Simulation summary

The reaction MoO2Cl2 → MoO2Cl* + Cl* at a full inhibitor layer of butanethiol (bound by BuSH → C4H9S* + ½ H2; 5.4 per nm²) on bare Pt(111) (1.67 nm² cell, gas at 10 Pa) was studied in transition-state theory on rev-vdW-DF2//r²SCAN+rVV10 (remark: not checked against measurements; from a constrained structure, not a true saddle; the top may be a constrained point on the way into the layer; with estimated vibrations), where its log10 of the forward rate constant from the adsorbed state (s⁻¹) at 400 °C equals -0.5.
Pd adatom on Pd(1 ML)/Ru(0001), pseudomorphic was studied in DFT-PBEsol (remark: the same calculation in r2SCAN+rVV10 missed its lab check on metal adatoms; the added element's arrangement is assumed), where its atomic adsorption energy with respect to the isolated atom (negative means binding) equals -3.082 eV.